Simulation summary

We ran LDA on r2SCAN+rVV10 geometries on a free-standing (011) film of 8 cation layers cut from polar orthorhombic (Pca21) Hf0.5Zr0.5O2 (polar axis c, Hf and Zr in alternate planes, with 1 × (O replaced by N on the positive face and H⁺ added on the negative face) per 37 Å² cell) (remark: not checked against measurements; the bare film is only metastable) and found that its energy change ΔE on adding charges to the faces of the bare film by uptake of NH3 and loss of H2O (per pair, negative when favoured) is 0.340 eV.

When a freestanding (100)-oriented HfO2 thin film 6 cation layers thick, cut from the ferroelectric orthorhombic Pca2_1 phase (polar axis c, with 1 HF taken up on each face per 25 Å² cell) is calculated with r2SCAN+rVV10 (remark: not checked against measurements; the bare film is only metastable), the binding energy per adsorbed HF relative to the pristine film (negative for favorable binding) is -2.650 eV.